Calculated properties

At the r²SCAN level, the junction of two (0001)-oriented hexagonal close-packed ruthenium crystals separated by 4 atomic planes of (001)-oriented TiC in the sodium chloride structure (bottom layer first, near-coincidence cell with 15, 10 and 15 surface unit cells, strain no more than 1.8%, twist angles between neighbouring crystals' close-packed directions θ1 = 4°, θ2 = 4°) (remark: an idealized interface) shows an interlayer separation, lower ruthenium to TiC of 2.09 angstrom, a nearest-neighbour Ru–C spacing (minimum) between the underlying Ru and the TiC of 2.05 angstrom and a nearest-neighbour Ru–Ti spacing (minimum) between the underlying Ru and the TiC of 2.46 angstrom.

At the r2SCAN+rVV10 level, the reaction [C2H5O]* + HfCp(NMe2)3 → NMe2* + [C2H5O]Hf(C5H5)(NMe2)2 (HfCp(NMe2)3 = (cyclopentadienyl)tris(dimethylamido)hafnium) at a full inhibitor layer of ethanol (bound by EtOH → C2H5O* + ½ H2; 4.7 per nm²), less one molecule per cell, on bare Cu(111) (1.48 nm² cell) (remark: not checked against measurements; from a constrained structure, not a true saddle) shows an apparent activation energy relative to the separated reactants of -0.12 eV and a transition-state energy relative to the adsorbed state of 0.76 eV.

At the scalar-relativistic r2SCAN level, a neutral He atom interacting with a neutral Mn atom in vacuum (lowest-energy state found, ratio of the interatomic potential to the unscreened nuclear repulsion) (remark: not checked against measurements) shows a screening function Φ(R = 2 Å) of 0.00183, a screening function Φ(R = 2.2 Å) of 0.00140, a screening function Φ(R = 2.4 Å) of 0.00106, a screening function Φ(R = 2.6 Å) of 0.000783, a screening function Φ(R = 2.8 Å) of 0.000566 and a screening function Φ(R = 3 Å) of 0.000398.

According to r2SCAN+rVV10//rev-vdW-DF2, the reaction SiClI2* → SiClI* + I* on Si-terminated IrSi(011) (axes b < a < c) (remark: not checked against measurements) has a reaction energy at infinite separation of the adsorbed species of -0.83 eV.

At the r2SCAN+rVV10 level, Co substituting for Si at the coincidence interface of B20 CoSi(001) with two sheets of graphene (substituting on the most compressed Si site, one antisite atom per 0.77 nm², matched at 4:15 surface cells, rotated by 15°, graphene strained by 0.8% and -3%) (remark: not checked against measurements; an idealized interface, with no sites tried inside the graphene; the host has moments that may be an artifact; the interface was relaxed in a higher electronic state) shows an E_seg vs. substitutional solute in bulk CoSi (E_seg < 0: segregation favored) of -0.32 eV.

At the PBE0-D3(BJ)//ωB97X-D3(BJ) level, the reaction CFClBrI(g) + e⁻ → CClBrI⁻(g) + F(g) (remark: not checked against measurements) shows a 0 K thermochemical threshold energy of 2.10 eV.

According to unimolecular rate theory on ωB97M(2)//PBE0-D3(BJ), gaseous Ni(acac)2 (10 Pa in 100 Pa of N2, acac: acetylacetonate) (remark: the same calculation in ωB97M-V missed its lab check on main-group rates; the fastest channel needs a change of spin, so may be far slower; a ground state's spin is unsure) has a log10 of the upper-bound overall first-order rate of one-step unimolecular decomposition in s⁻¹ at 100 °C of -21.8, a log10 of the upper-bound overall first-order rate of one-step unimolecular decomposition in s⁻¹ at 200 °C of -12.4, a log10 of the upper-bound overall first-order rate of one-step unimolecular decomposition in s⁻¹ at 300 °C of -6.2, a log10 of the upper-bound overall first-order rate of one-step unimolecular decomposition in s⁻¹ at 400 °C of -1.9 and a temperature at which the upper bound on the total single-step unimolecular decomposition rate constant reaches 0.01 s⁻¹ of 395 °C.

At the HSE06 on r2SCAN+rVV10 geometries level, the 180° domain wall on (100) in polar orthorhombic (Pca21) HfO2 (with the tetragonal pattern reversed and the polar layers in register) (remark: not checked against measurements) shows a computed bandgap (of a single domain, on the supercell's k-mesh) of 6.11 eV, a computed bandgap (with the walls, on the supercell's k-mesh) of 5.86 eV, a valence-band edge shift with respect to the single domain of 0.20 eV and an Ec − Ec(single domain) of -0.04 eV.

According to ωB97M-V//ωB97X-D3(BJ), the gas-phase protolysis Pt(MeCp)(CH3)3 + H2O2 → Pt(MeCp)(CH3)2(OOH) + CH4 (remark: this method missed its lab check on activation energies) has an activation enthalpy at 298 K relative to the separated reactants on the singlet surface of 163.6 kJ/mol.

According to optB88-vdW//PBE0-D3(BJ), the gas-phase reaction CHCF → CHC + F (remark: not checked against measurements) has an enthalpy change for the reaction at 298 K of 567.4 kJ/mol.

At the ωB97M-V//ωB97X-D3(BJ) level, gaseous FeO2 (name: iron dioxide) (remark: a ground state's spin is unsure) shows a lowest-energy spin multiplicity of 5.

At the r2SCAN ΔSCF level, a Ga atom (neighbours O at 1.80, 1.81, 1.86 and 1.94 Å; nearest metal Zn at 3.16 Å; 2.41 Å from the defect) at interstitial H (charge +1; as a hydroxyl; nearest metals Ga at 2.4 Å, Zn at 2.5 Å, Zn at 2.6 Å, Zn at 2.8 Å and Ga at 2.9 Å) in amorphous oxide with a metal composition of In:Ga:Zn = 1:1:2 (remark: not checked against measurements; a learned potential made the glass; without the cell's charged background, about 0.2 eV higher per unit of positive charge) shows a Ga 2p core-level binding energy shift relative to the Ga average in the defect-free film of 0.20 eV.

At the LAK on r2SCAN geometries level, an O atom (bonded to 1 Ga and 2 Zn; 3.62 Å from the defect) at an O vacancy (charge +2; the missing O was bonded to 2 Ga and 1 Zn; nearest metals Ga at 2.5 Å, Ga at 2.9 Å, Zn at 3.0 Å, Ga at 3.6 Å and In at 3.8 Å) in a-InGaZnO4 (low density, 4.75 g/cc) (remark: such values missed their lab check; a learned potential made the glass) shows an electric quadrupole coupling constant C_Q of the O-17 nucleus of 4.67 MHz.

According to transition-state theory on optB88-vdW//r2SCAN+rVV10, the reaction Ru(EtCp)2 → C14H17Ru* + H* (by C-H scission; Ru(EtCp)2 = bis(ethylcyclopentadienyl)ruthenium) at a full inhibitor layer of butylphosphonic acid (bound by BuPO3H2 → PC4H10O3* + ½ H2; 5.7 per nm²), less one molecule per cell, on clean Ru(0001) surface (lateral cell area 1.57 nm², under 10 Pa of gas) (remark: not checked against measurements; assumes that the H is carried off; the reference layer relaxed to a lower form; with estimated vibrations) has a log10(r_net / s⁻¹) per site at 150 °C, competing reactions neglected of -13.9, a log10(r_net / s⁻¹) per site at 250 °C, competing reactions neglected of -11.6 and a log10(r_net / s⁻¹) per site at 350 °C, competing reactions neglected of -10.0.

According to r2SCAN with semicore states, an O atom (bonded to 3 In at 2.07 to 2.15 Å) in indium zinc oxide (amorphous, 1 In per 1 Zn) (melt-quench model no. 3, without defects) (remark: such values missed their lab check; a learned potential made the glass) has an electric quadrupole coupling constant C_Q of the O-17 nucleus of 2.67 MHz.

According to r2SCAN ΔSCF, the O atom (of those within 4 Å) whose 1s level changes most at an O vacancy holding one H (charge -1; with two electrons trapped on metals) in amorphous oxide with a metal composition of In:Ga:Zn = 3:2:1 (remark: not checked against measurements; a learned potential made the glass; without the cell's charged background, about 0.2 eV higher per unit of positive charge; most sites may ionize in a larger cell; some sites include a lasting rearrangement of the glass; most sites are probably less stable than at charge +1) has an O 1s core-level shift (CLS) averaged over 6 sites and referenced to the mean O binding energy in the defect-free film of -0.44 eV, a ΔBE(O 1s) relative to the O mean in the defect-free film (min of 6 sites) of -0.77 eV and a highest O 1s core-level shift among 6 sites, relative to the mean O 1s binding energy of the defect-free film of 0.15 eV.

According to PBEsol with a finer k-mesh on r2SCAN+rVV10 geometries, an MFM capacitor at V = 0 (film: Pca21 ZrO2 (001), both electrodes: Pd (111)) (8-cation-layer monodomain film, abrupt interfaces, face-centered cubic palladium strained to match, cubic fluorite as the polarization reference) (remark: the same calculation in r2SCAN+rVV10 missed its lab check; the electrode is strained by up to 5.9%; includes any change in the interface's bonding) has a switching-induced shift of the electron injection barrier (P away from minus toward the electrode) of -0.30 eV.

According to rev-vdW-DF2, Mo(CH2CHCH2)(CO)2 adsorbed on the Mo(110) surface (remark: this method missed its lab check) has a formation energy (reference phases: Mo(s), CH4(g), H2O(g), H2(g)) of 3.26 eV.

According to rev-vdW-DF2//r2SCAN+rVV10, atomic F adsorbed on amorphous SiO2 with 2.1 OSiMe3 and 2.1 OH per nm² (coverage 0.69 per nm², reacted: on 1 Si, CH3 came loose from the slab, and in the surface 1 Si-C bond opened) (remark: not checked against measurements; one small patch, and a learned potential made the glass; the surface is metastable, as it has a lower form; other products may be lower) has an adsorption energy with surface reaction, referenced to the gas-phase molecule (exothermic negative) of -3.25 eV.

According to harmonic transition-state theory on r2SCAN+rVV10//rev-vdW-DF2, splitting of chemisorbed CH3Br into adsorbed CH3 and a bromine adatom on Si-terminated C54-type TiSi2(111) (remark: the same calculation in rev-vdW-DF2 missed its lab check on barriers) has a decadic logarithm of the forward rate coefficient in s⁻¹ at 200 °C of 3.7, a decadic logarithm of the forward rate coefficient in s⁻¹ at 300 °C of 5.3, a decadic logarithm of the forward rate coefficient in s⁻¹ at 400 °C of 6.4, a log10 of the reverse rate constant in s⁻¹ at 300 °C, per site at unit coverages of -6.4 and a log10 of the reaction probability per gas-surface collision at 300 °C of -6.5.

According to PBEsol on r2SCAN geometries, the model's 5 O atoms bonded to two Hf in the amorphous HfO2 in a stack of amorphous HfO2 and amorphous SiO2 between TiN(001) electrodes with 1.7 more O per nm² (remark: atoms' shifts narrowly missed their lab check; one small model of the interface; the shift's zero is unsure by a few tenths of an eV) has a mean O 1s binding energy shift in the initial-state approximation, relative to the average binding energy in amorphous HfO2 at 3–5.5 Å from the metal of -0.24 eV, a minimum initial-state O 1s binding energy minus the mean value in the amorphous HfO2 layer 3–5.5 Å from the metal of -0.46 eV and a highest O 1s binding energy shift in the initial-state approximation, relative to the average binding energy in amorphous HfO2 at 3–5.5 Å from the metal of 0.38 eV.

At the r2SCAN-D4//ωB97X-D3(BJ) level, gaseous AlMe(OAc) (name: (acetato)(methyl)aluminium) (remark: not checked against measurements) shows a vertical ionisation energy (VIE) of 7.16 eV, an adiabatic ionization energy (AIE) of 6.08 eV, a vertical EA of 0.35 eV, an EA (adiabatic) of 0.71 eV and a vertical photodetachment energy of the anion of 1.18 eV.

According to HSE06 on r2SCAN geometries, an O atom (bonded to 3 Ga; 1.78 Å from the defect) at interstitial H (charge +1; as a hydroxyl; nearest metals Ga at 2.3 Å, Ga at 2.4 Å, Ga at 2.5 Å, Ga at 2.8 Å and Ga at 3.4 Å) in indium gallium oxide (amorphous, 1 In per 5 Ga) (remark: such values missed their lab check; a learned potential made the glass; includes a lasting rearrangement of the glass) has an electric quadrupole coupling constant C_Q of the O-17 nucleus of 4.45 MHz.

According to CCSD(T)//PBE0-D3(BJ), the gas-phase reaction [InCl2(OtBu)]2 → 2 InCl2(OtBu) (remark: not checked against measurements) has a 298 K dissociation enthalpy of 264.2 kJ/mol.

At the optB88-vdW//rev-vdW-DF2 level, loss of one I atom from adsorbed SiI3 to the surface, forming SiI2* and I*, on Si-terminated CoSi2(111) (remark: the same calculation in rev-vdW-DF2 missed its lab check) shows a forward barrier Ea,fwd, referenced to the adsorbed reactant of 0.06 eV.

At the HSE06 ΔSCF on r2SCAN+rVV10 geometries level, an O atom (bonded to C and Si, and to Al of the surface) of intact adsorbed SiMe3(OMe) on pristine (0001) facet of α-phase Al2O3 (coverage 0.73 × 10¹⁴ cm⁻²) (remark: not checked against measurements; at best metastable, as a reacted form is lower) shows a core-level O 1s binding-energy shift (relative to O bonded to C and Si in gaseous SiMe3(OMe)) of 1.29 eV.

According to LDA, Si-alloyed polar Pca2₁ ZrO2 with Si on 6.25% of cation sites ((111) film, 0% biaxial strain, one Zr30Si2O64 SQS, lowest-barrier unconstrained switching path found, 32 f.u.) (remark: not checked against measurements; the path passes a structure below both polar states) has a transition-state energy for polarization switching, relative to the initial polar state of 5.8 meV per formula unit.

At the DD-RSH-CAM level, fluorine incorporated on the sulfur sublattice in 3R-MoS2 (R3m) (substitutional site 3a, coordination number 3 with Mo ligands, mean bond length at the site 2.40 Å) (remark: this method missed its lab check on levels) shows an emission linewidth at room temperature for electron capture by the +1 charge state of 0.29 eV.

According to r²SCAN, tungsten incorporated on the silicon sublattice in tetragonal MoSi2 (I4/mmm) (remark: not checked against measurements; may not be converged with the cell's size) has a dissolution energy of W with elemental bulk W and Si as reference states of 3.72 eV.

At the r²SCAN level, S on Si's site next to interstitial N in diamond cubic Si (Fd-3m) (net spin 0 μB at charge +1 and 1 μB at charge 0) (remark: depends on the cell's size; from an extrapolated curve; such barriers missed their lab check, and real ones can be far lower) shows a classical barrier for electron capture at charge state +1 (configuration-coordinate diagram) of 0.00 eV.

According to LAK on r2SCAN geometries, P6_3mc GaN with a substitutional O_N concentration of 6.1×10²⁰ cm⁻³ (1.39% of N sites) (periodically doped with neutral impurities, r2SCAN cell parameters from before doping, excluding SOC) (remark: the same calculation in HSE06 missed its lab check) has a computed Eg(doped) − Eg(undoped), taken between host-like band edges of -0.074 eV.

According to GGA-PBEsol, h-BN-like AlN with 33.3% In substitution on the cation sublattice, layers constrained to be planar (-2% biaxial strain relative to the wurtzite phase's (0001) plane, one Al32In16N48 SQS cell) (remark: not checked against measurements) has an a-axis lattice parameter of 3.181 angstrom and a lattice constant c of 5.344 angstrom.